HSE06@PBE run on ordered Na0.75Li0.25S (space group #164), (0001) plane strained biaxially by +2.4%, remaining dimensions unchanged finished: calculated energy band gap = 2.46 eV
DFT-PBE run on Al3ScN4 (space group P-43m), +0.8% uniaxial strain along [110] finished: crystallographic density Dx = 3.237 g/cm³, average nearest-neighbor distance = 1.948 Å, minimum first-shell distance around N = 1.931 Å, distance from nitrogen to the furthest atom in its first coordination sphere = 2.065 Å, mean lateral strain ε_lat = -0.231 %
DFT-PBEsol run on ScYN2 (space group P3m1) finished: static dielectric constant ε0 = 17.1
DFT (LDA) run on Fe3Co3Pb2C2 (space group P-4m2) (remark: doubtful: it includes the strain energy of another functional's geometry) finished: relative energy vs. Pmmm ordering = -4.524 meV/atom
DFT-PBE run on Y2C2N4O (space group #15), biaxial ε∥ = -0.5%, (001) plane finished: mean atomic volume = 12.0 A^3/atom
DFT-PBEsol run on VPb3 (space group #223) finished: crystallographic density Dx = 10.92 g/cm³, average nearest-neighbor distance = 3.033 Å, lattice parameter along the a axis = 5.892 Å, average nearest-neighbor distance at the 14-coordinate Pb site = 3.424 Å
rev-vdW-DF2 run on Zr2TiMoS8 (space group P2/m) finished: mean atomic volume = 20.0 A^3/atom
DFT-PBE run on BaSrFe4Se6 (space group #38), ferromagnetic order finished: mean atomic volume = 24.6 A^3/atom
DFT (LDA) run on Ruddlesden-Popper Sr2ZrO4 finished: hole conductivity effective mass (directional harmonic mean) = 1.436 mₑ
GFN1-xTB (tight binding) run on CuPt-ordered GaP0.5As0.5 (space group #160) finished: mean atomic volume = 23.2 A^3/atom
DFT-PBEsol run on HfGeSi4P8 (space group #82) finished: crystallographic density Dx = 4.008 g/cm³, average nearest-neighbor distance = 2.286 Å, lattice parameter along the a axis = 8.630 Å, c-axis lattice parameter = 6.802 Å, first-shell ⟨d⟩ at the P site = 2.318 Å
HSEsol run on TiVS4, sheet (remark: doubtful) finished: magnetic moment per atom = 0.19 Bohr magnetons per atom
DFT-PBEsol run on InGa3Al2N6 (space group #8), biaxial ε∥ = -1.5%, (010) plane finished: distance from gallium to the furthest atom in its first coordination sphere = 1.962 Å, ε⊥ (normal to the (010) plane) = 1.099 %
DFT-PBE run on TlPbI3 (space group Cmcm), +1.5% shear strain between [001] and [100] finished: average nearest-neighbor distance = 3.309 Å, minimum first-shell distance around I = 3.257 Å, distance from iodine to the furthest atom in its first coordination sphere = 3.491 Å
GLLB-SC run on TiO2(B) (space group #12) finished: hole conductivity effective mass (directional harmonic mean) = 3.714 mₑ; vs measured: TiO2 (anatase, I41/amd): hole mass = 0.8 m_e
DFT (LDA) run on ordered Mg0.2Zn0.8S (space group #160) finished: calculated energy band gap = 2.20 eV